Calculations on tetragonal Al2Ga9Mg (#123) with DFT (r2SCAN) yield a heat of formation of 0.1 eV/atom. Calculations on GdSc(BO3)2 (R-3) with r2SCAN shifted to the HSE06 gap yield a refractive index for 589 nm light polarised normal to the c axis of 1.83 and a refractive index along the c axis at 589 nm of 1.77. Calculations on monoclinic CrLa2MgO6 (#12) with r2SCAN+U yield a total magnetic moment per atom of 0.0 μ_B/atom. With DFT (r2SCAN), we obtain for tetragonal Ge4Ir3Mg2Pt (#115) an imaginary part of the dielectric constant due to interband transitions at 0.5 eV of 62, an imaginary part of the dielectric constant due to interband transitions at 0.75 eV of 46, an imaginary part of the dielectric constant due to interband transitions at 1 eV of 35, an imaginary part of the dielectric constant due to interband transitions at 1.25 eV of 30, an imaginary part of the dielectric constant due to interband transitions at 1.5 eV of 24 and an imaginary part of the dielectric constant due to interband transitions at 2 eV of 20.